First-principles data

Q: What does r2SCAN+rVV10 shifted to the HSE06 gap give for C18H30Br2N6O8 (P-1)?
A: The RI at 589 nm (vibration direction 51° from b) is 1.55, the 589 nm refractive index for polarization 30° off the c-axis is 1.87 and the n(589 nm) at 38° from the a axis is 2.11.